compound; space group; system; theory; remark; result
tungsten; Im-3m, cubic; migration of the Cl interstitial; r²SCAN+rVV10 + harmonic transition-state theory on rescaled r²SCAN geometries and vibrations; "not checked against measurements; most of the impurity would be trapped at vacancies, so a measured diffusivity would be lower"; "log10 of the diffusion coefficient in m²/s at 100 °C -9.5; log10 of the diffusion coefficient in m²/s at 400 °C -8.4; log10 of the diffusion coefficient in m²/s at 800 °C -7.9; activation energy for diffusion from the Arrhenius slope at 400 °C 0.18 eV; base-10 logarithm of the Arrhenius prefactor for diffusion in m²/s at 400 °C -7.1"
the reaction SiCl3CH3* → SiCl2CH3* + Cl* on Mo(110); -; -; r²SCAN+rVV10//rev-vdW-DF2; "the same calculation in rev-vdW-DF2 missed its lab check; the saddle is mainly another motion than the bond's breaking"; "barrier height from the adsorbed reactant to the transition state 0.21 eV; E_TS − E(gas-phase reactant) -0.59 eV"
diamond cubic Si; Fd-3m; Al on Si's site next to Zn on Si's site, charge 0, spin 1/2, about Cs symmetry, nucleus: Si with 3 Si at 2.34 to 2.37 Å and 1 Al at 2.41 Å, 4.52 Å from the atom with the most spin, mean of 2 alike; DD-PBE0 on HSE06 geometries; "the cell is far too small for this state; the isotropic part lacks core polarization"; "²⁹Si a_iso -3.15 MHz; ²⁹Si dipolar hyperfine coupling T (A∥ = a_iso + 2T) -3.34 MHz"
ordered In0.75Al0.25As; P-43m, cubic; Si at an interstitial site, ordered alloy; DD-RSH-CAM; -; "nearest-neighbour Si–As distance, charge state +2 2.54 Å; nearest-neighbour Si–As distance, charge state 0 2.39 Å"
single gas-phase pair of neutral F and Ni atoms; -; lowest-energy state found, zero impact parameter, as a function of c.m. collision energy; scalar-relativistic CCSD(T); not checked against measurements; "minimum internuclear distance at a collision energy of 1000 eV 0.3955 Å; minimum internuclear distance at a collision energy of 3000 eV 0.2521 Å"
a Ga vacancy near the interface of Al2O3 on GaN(0001); -; 6.1 Å into the GaN from interface 1, the Ga face, (0001), of GaN against Al2O3, at a site bonded to 4 N; hybrid DFT (HSE06); "one site in one model; this method missed its lab check"; isotropic N-14 hyperfine coupling constant of the atom with the largest spin density, charge state -2 39.4 MHz
oxygen interstitial close to the SiO2/Si3N4 interface; -; site in a-Si3N4 at 2.9 Å from interface no. 1, coordinated by 2 Si in the +1 state and by 2 Si in the -2 state; TASK; "one site in one model; one charge is only metastable; the glass itself may hold the carrier; includes a wider rearrangement of the stack; the same calculation in HSE06 missed its lab check"; (+1/0) charge transition level above the a-Si3N4 VBM -0.09 eV
amorphous In-Ga-Zn oxide (In:Ga:Zn = 2:1:1); -; "O vacancy (charge +1; the missing O was bonded to 3 In and 1 Zn; nearest metals In at 1.4 Å, In at 2.5 Å, In at 2.6 Å, Zn at 2.6 Å and Zn at 3.6 Å)"; LAK on r²SCAN geometries; "not checked against measurements; a learned potential made the glass; it may ionize in a larger cell; this form is never the stable one in HSE06"; "RMS field spread σ_B of the whole In, Ga and H EPR hyperfine pattern about its center of gravity 419.1 mT; standard deviation of the full EPR spectrum due to In, Ga and H hyperfine splittings excluding the largest-contributing nucleus 55.0 mT; effective fraction of the ~170-atom cell over which the spin is delocalised (participation ratio) 0.063"
an isolated pair of neutral Be atoms; -; lowest electronic state found, the interaction energy over the bare nuclei's repulsion; scalar-relativistic r²SCAN; not checked against measurements; "φ(r = 2 Å) -0.00286; φ(r = 2.2 Å) -0.00503"
gaseous Te(SiMe3)F; -; name: fluoro(trimethylsilyl)tellurium; binary-encounter-Bethe (BEB) theory on Hartree-Fock orbitals with an ωB97M-V threshold; not checked against measurements; "maximum total electron-impact ionization cross section 17.2 Å²; electron ionization (EI) cross-section peak energy 70 eV"
indium gallium zinc oxide; R3m, rhombohedral; P-for-Zn substitution, modeled as ordered, 1 x 10^20 defects per cm^3 of charge +3, ignoring phonon scattering by free carriers, mean over all directions; r²SCAN + T-matrix and Boltzmann transport; "this method missed its lab check on dopants that give free carriers; the defect's scattering is probably a little low; the real, disordered material conducts heat much less well"; lattice thermal conductivity κ_L at 300 K including only the force-constant perturbation of the defect 16.5 W/mK
reaction cyclo[C(CH(CH3)2)CHCH2C(CH3)CHCH]* → cymene* + H* on Ru(10-15); -; cymene: p-cymene; rev-vdW-DF2; this method missed its lab check; barrier height from the adsorbed reactant to the transition state 0.49 eV
an isolated pair of neutral Se and In atoms; -; lowest electronic state found, spin-unrestricted; scalar-relativistic ωB97M-V; unlike r2SCAN's; number of unpaired electrons (n_α − n_β) at r = 0.6 Å 1
pristine Ru(0001) against a methylated amorphous SiO2 model of SiOCH bearing 2.8 Si-CH3 and 1.4 OH groups per nm²; -; "initial uptake of bis(ethylcyclopentadienyl)ruthenium after the inhibitor acetic acid (100 Pa; a layer with a one-molecule gap in each cell wherever it stays, which leaves SiOCH with none), P_prec = 10 Pa"; transition-state theory on r²SCAN+rVV10 (no better than guessing on published processes); "this method missed its lab check on sticking probabilities; first steps on ideal surfaces, not a film's selectivity; one patch of a glass that a learned potential made; the slab may have a lower form; this approach missed its lab check on selectivity; uptake on Ru(0001) is rough; uptake on SiOCH may be too high"; "log10 of the uptake rate ratio of Ru(0001) to SiOCH at 250 °C 11.0; log10 of the uptake rate ratio of Ru(0001) to SiOCH at 350 °C 8.4"
gas-phase abstraction Ir(EtCp)(cod) + OH → Ir(cyclo[C(CHCH3)CHCHCHCH])(cod) + H2O; -; cod: 1,5-cyclooctadiene; ωB97X-D3(BJ); -; "Hirshfeld stockholder charge on the first product's iridium atom 0.19 e; length of the new oxygen–hydrogen bond in the second reaction product 0.96 Å; MBO of the newly formed O–H bond in product 2 1.00; Hirshfeld partial charge q(O) in the second product -0.33 e"
Cl atom elimination from WHCl5 upon gas-phase electron capture to leave the WHCl4⁻ anion; -; -; PBE0-D3(BJ)//ωB97X-D3(BJ); not checked against measurements; thermochemical threshold at 0 K -0.75 eV
bare (111) face of copper; -; "reaction HfCp(NMe2)3 → C11H22HfN3* + H* (by C-H scission; HfCp(NMe2)3 = (cyclopentadienyl)tris(dimethylamido)hafnium) at a full inhibitor layer of CF3COOH (bound by CF3COOH → C2O2F3* + ½ H2; 6.1 per nm²), 1.48 nm² periodic slab model"; optB88-vdW//r²SCAN+rVV10; "not checked against measurements; a higher saddle may lie on the way; a surface atom is drawn up, over an unknown barrier; an unconfirmed saddle; the inhibitors move aside, over an unknown barrier"; "E_TS relative to the separated reactants 1.24 eV; inhibitor-induced shift in transition-state energy (inhibited minus uninhibited surface, each at its best site) 1.77 eV"
aqueous species Si(C3H2O4)(OH)4²⁻; -; "trigonal bipyramidal, singlet, ligand bound by 1 carboxyl O; ligand, in any protonation state: malonate"; B3LYP-D4/C-PCM with 12 explicit outer waters; a species often fell apart among outer waters; "average bond distance between Si and the carboxyl O of the ligand 1.960 Å; mean silicon–oxygen distance for coordinated OH⁻ 1.686 Å; number of hydrogen bonds donated to outer-sphere water molecules 2; hydrogen-bond number N_HB (donor: outer waters, acceptor: solute) 8"
LaPdSn2; Cmcm; r2SCAN structure, axes a < c < b; LAK + Boltzmann transport with a constant mean free path; "the same calculation in r2SCAN missed its lab check; so anisotropic that a polycrystal's value can lie far from the mean"; "Hall carrier concentration n_H at 295 K (from the magnitude of the mean R_H) 1.94 ×10²² cm⁻³; Hall mobility at 295 K divided by the mean free path in nm 1.68 cm²/Vs"
beta-silicon nitride; -; O at an interstitial site, charge -1, spin 1/2, about Cs symmetry, nucleus: N with 3 Si at 1.73 to 1.74 Å, 2.94 Å from the atom with the most spin, mean of 2 alike; hybrid DFT (HSE06); this charge is never the stable one; "isotropic ¹⁴N hfcc -1.09 MHz; nitrogen-14 anisotropic hyperfine parameter (A∥ − a)/2 0.19 MHz; e²Qq/h (¹⁴N) -2.53 MHz; nuclear quadrupole coupling asymmetry η 0.05; Voronoi spin population of the atom 0.000 electrons"
amorphous In-Ga-Zn-O (In:Ga:Zn = 1:1:2); -; "Ga atom (bonded to 4 O; 3.58 Å from the defect) at an O vacancy (charge 0; the missing O was bonded to 1 In and 3 Zn; nearest metals In at 1.6 Å, Zn at 1.8 Å, Zn at 2.3 Å, Zn at 2.4 Å and Ga at 3.6 Å)"; LAK on r²SCAN geometries; "such values missed their lab check; a learned potential made the glass"; ⁷¹Ga NMR quadrupolar coupling parameter C_Q -17.6 MHz
F adatom on the bare β-Mo2N(001) surface; -; coverage of 0.69 nm⁻²; rev-vdW-DF2; "the same calculation in r2SCAN+rVV10 missed its lab check; the surface is metastable, as it has a lower form; a bond of the surface opens"; "adsorption energy E_ads (negative = exothermic) -5.26 eV; E(adsorbate/surface) − E(surface) − ½E(F2) -4.07 eV"
amorphous hydrogenated silicon carbonitride (a-SiCN:H) containing 39 at.% hydrogen (Si36N22C28H54 model); -; reaction Si-H + H2 → Si-H + H2 of one molecule with one Si-H bond, at one 1.46 Å bond picked for a low product, with the attacked Si bonded to 1 H and 3 N, and the leaving H to 1 Si, with the molecule beside it, before it reacts; r²SCAN+rVV10; the glass is a bond-switching model; "interatomic distance from the attacked Si center to the leaving-group H 1.46 Å; distance between the attacked Si and the attacking H of the molecule 5.44 Å; H···H distance (attacking atom of the molecule to transferred atom) 0.75 Å; leaving-H to transferred-H distance 5.63 Å"
wurtzite GaN alloyed with Lu at 8.33% of the cation sites; -; film orientation (0001), -3% biaxial strain, Ga44Lu4N48 simulation cell, one quasi-random structure; r²SCAN+rVV10; not checked against measurements; "static dielectric constant perpendicular to c at fixed strain 9.22; static k value along c at fixed strain 10.56"
O diffusion along the Σ5 (310)[001] symmetric tilt grain boundary in fcc Rh; -; -; DFT (r2SCAN); this method missed its lab check; "Q along [001] (formation + migration) 0.69 eV; Q along [1-30] (formation + migration) 0.71 eV; minimum activation energy over directions, referenced to bulk diffusion -0.84 eV; difference between grain-boundary and bulk activation energies plus segregation energy (lowest-barrier direction) -2.18 eV"
a-HfO2 with OH coverage of 6.7 nm⁻²; -; C atom (bonded to 3 H and O) of intact adsorbed MeOH, surface coverage 0.84 nm⁻²; r²SCAN+rVV10; one small patch, and a learned potential made the glass; "carbon–hydrogen bond length 1.09 Å; carbon–oxygen bond length 1.43 Å; height above the topmost non-hydrogen atom of the adsorbate-free surface -0.6 Å"
rearranged form of bare β-Ga2O3(010), after adsorbing 5.1 HBr per nm²; -; removal of one surface atom as H2O(g), 1.37 nm² cell; rev-vdW-DF2//r²SCAN+rVV10; "not checked against measurements; a rebuilt layer, which a real surface needn't reach; an upper bound"; minimum removal energy over the sites sampled, any ligands coming from the surface 2.01 eV
α-cristobalite SiO2(101) with 4.9 Q³ silanols/nm²; -; "N atom (in a molecule with no bond to the surface; bonded to 2 C and Si; accepting an H bond from O) of intact adsorbed SiMe3(NEt2), surface coverage 0.61 nm⁻²"; r²SCAN on r²SCAN+rVV10 geometries; -; "ground-state Bader charge of N -1.50 e; Bader charge of N with the core hole (hole charge included) -1.32 e; Bader electrons gained by the adsorbate upon core-hole creation (overestimates the charge transfer) 0.11"
V_O near the GeO2/Ge(001) interface; -; 0.8 Å deep on the Ge side of interface 2, 2 Ge bonds at the site; hybrid DFT (HSE06); "one site in one model; not converged with the cell's size; this method missed its lab check"; effective U for charge state -1 0.11 eV
gas-phase dissociative electron attachment e⁻ + MePO3H2 → CH2P(O)(OH)2⁻ + H; -; parent molecule: methylphosphonic acid; B2GP-PLYP-D3(BJ)//ωB97X-D3(BJ); not checked against measurements; thermochemical threshold at 0 K 2.55 eV
the aqueous cleavage of the Si-O bond of Si(CH2NH2)(OH)2-OSiH3 (a cluster model of a low-k film or a silane's monolayer) by F⁻; -; 3 further explicit waters, etchant at 1 mol/L, associative path; ωB97M-V/SMD//B3LYP-D4; this method missed its lab check; "relative Gibbs energy of the pre-reactive complex (25 °C, separated reactants as zero) -4.3 kJ mol⁻¹; activation free energy from the separated reactants to the first transition state (Si–F bond formation) at 25 °C 13.8 kJ mol⁻¹; Gibbs free energy of the intermediate (adduct) relative to the separated reactants at 25 °C 8.6 kJ mol⁻¹; ΔG of TS2 vs. separated reactants (Si–O cleavage, 25 °C) 38.4 kJ mol⁻¹; relative free energy of the product complex (PC) at 25 °C, with the sum of the isolated reactants set to zero 10.5 kJ mol⁻¹"
Ru(C5H8NO2)(H2O)4²⁺ (aq); -; "octahedral, doublet, ligand bound by 1 amine N and 1 carboxyl O; ligand, in any protonation state: L-prolinate"; B3LYP-D4/C-PCM with 12 explicit outer waters; -; "average bond distance between Ru and the carboxyl O of the ligand 1.989 Å; average Ru–N(amino) bond distance 2.071 Å; mean Ru–O(aqua) distance 2.080 Å; number of hydrogen bonds donated to outer-sphere water molecules 8; hydrogen-bond number N_HB (donor: outer waters, acceptor: solute) 3"